Compound & Case & Method & Remark & V(r = 0.4 Å) [eV] & V(r = 0.45 Å) [eV] & V(r = 0.5 Å) [eV] & V(r = 0.6 Å) [eV] & V(r = 0.7 Å) [eV] & V(r = 0.8 Å) [eV] \\
\hline
an isolated pair of neutral V and La atoms & lowest electronic state found, relative to the separate atoms & scalar-relativistic MP2 & not checked against measurements & 3866.1 & 2782.3 & 1999.8 & 1075.4 & 627.0 & 390.2 \\